formula & space group & theory & result \\
\hline
Sr2BiSbS5 & Cmc21 & r2SCAN+rVV10 & magnitude of the Sb quadrupole coupling constant 90.3 MHz; highest-frequency Sb NQR line 24.2 MHz \\
barium strontium arsenide BaSrAs2 & P-62m & r2SCAN+rVV10 & magnitude of the Sr quadrupole coupling constant 14.5 MHz; highest-frequency Sr NQR line 2.37 MHz \\
sodium chromium plutonium oxide NaCrPuO6 & C2/c & r2SCAN+U & magnitude of the Cr quadrupole coupling constant 11.8 MHz; highest-frequency Cr NQR line 6.26 MHz \\
zinc gallium aluminum telluride ZnGaAlTe4 & I-4 & r2SCAN+rVV10 & magnitude of the Ga quadrupole coupling constant 0.726 MHz; highest-frequency Ga NQR line 0.363 MHz; principal EFG component Vzz at the Al site 0.15 ×10²¹ V/m²; Al-site field-gradient asymmetry parameter 0.00; magnitude of the Al quadrupole coupling constant 0.533 MHz; highest-frequency Al NQR line 0.160 MHz \\